First-principles data

| crystal | symmetry | method | result |
|---|---|---|---|
| tetragonal Zn3CuNi12 | P4/mmm | r2SCAN with spin–orbit coupling | magnetocrystalline anisotropy energy per unit volume 0.23 MJ/m³; anisotropy energy E_ani 0.021 meV per magnetic atom; magnetocrystalline anisotropy field μ₀H_A 1.4 T; dimensionless magnetic hardness (κ) 1.33; theoretical maximum energy product 32 kJ/m³; total spin magnetisation (μ₀M_spin) 0.40 T |
| CsIn2Br3 | Pmc21 | r2SCAN+rVV10 | average electron effective mass 0.53 m0 |
| hexagonal Ga2Ag3Ba | P6/mmm | r²SCAN | DOS(EF) 0.63 per eV per atom |
| trigonal Au4Pt2Ba9 | P-3c1 | r²SCAN | mean Ba Bader volume 38.3 Å³; mean Pt Bader volume 46.5 Å³; mean Au Bader volume 49.5 Å³ |
| Mn3Sb(PO4)4 | Pm | r2SCAN+U shifted to the HSE06 gap | refractive index in the long-wavelength limit 1.87; optical permittivity ε_opt 3.50; optical constant n at 589 nm 1.91; long-wavelength refractive-index anisotropy 0.129; birefringence at 589 nm 0.366; photon energy at which the direct absorption coefficient reaches 1 μm⁻¹ 1.41 eV |
| tetragonal Ga8Pd4Ba | I4/mmm | r²SCAN | modulus of the palladium nuclear quadrupole coupling e²Qq/h 52.1 MHz; highest ν_NQR(Pd) 15.0 MHz |
| monoclinic Zr3Hf2YN6 | C2/m | r²SCAN | abs. cross section per particle volume (small sphere in water, 400–700 nm) 61 μm²/μm³; abs. cross section per particle volume (small sphere in water, 700–1350 nm) 1.2 μm²/μm³ |
| monoclinic CuNi2Y2 | C2/c | r²SCAN | ρλ along the worst axis 27.8 ×10⁻¹⁶ Ω m² |
| rhombohedral Pr3CeK4S8 | R-3m | r2SCAN+rVV10 | electron eff. mass (ab plane) 0.62 m0; c-axis electron effective mass 0.76 m0 |
| tetragonal NpBaRbS4 | I4mm | r2SCAN+rVV10 | mean Rb Bader volume 28.1 Å³; mean Ba Bader volume 29.8 Å³; mean Np Bader volume 17.5 Å³; mean S Bader volume 34.0 Å³ |
| Ti2ON2 | P1 | r²SCAN | average electron effective mass 0.97 m0 |
| orthorhombic Ga6Fe6Hf | Immm | r²SCAN | Hf 5d partial density of states at the Fermi level per eV per Hf atom 0.59; Fe 3d partial density of states at the Fermi level per eV per Fe atom 0.43; Ga 4s partial density of states at the Fermi level per eV per Ga atom 0.033; Ga 4p partial density of states at the Fermi level per eV per Ga atom 0.20 |